Computed values

Crystal	Space group	Method	Result
Hf<sub>2</sub>CuAl	P4/mmm	r2SCAN	principal component of the electric field gradient at the hafnium site 6.13 ×10²¹ V/m²; electric field gradient asymmetry η at the hafnium nucleus 0.00; absolute value of the nuclear quadrupole coupling constant of hafnium 499 MHz; Hf NQR frequency ν<sub>NQR</sub> (highest line) 107 MHz; principal component of the electric field gradient at the copper site -0.94 ×10²¹ V/m²; electric field gradient asymmetry η at the copper nucleus 0.00
Ca<sub>2</sub>Cu<sub>3</sub>Al<sub>9</sub>	C2/c	r2SCAN	minimum copper–aluminum bond distance d<sub>min</sub> 2.55 Å; minimum calcium–aluminum bond distance d<sub>min</sub> 3.05 Å